Simulation summary

Within LAK on r2SCAN geometries, a Zn atom (bonded to 4 O at 1.92 to 1.99 Å) in a-InZnO (In:Zn = 1:5) (quenched sample no. 3, free of defects) (remark: such values missed their lab check; a learned potential made the glass) is found to have a ⁶⁷Zn C_Q of -9.6 MHz.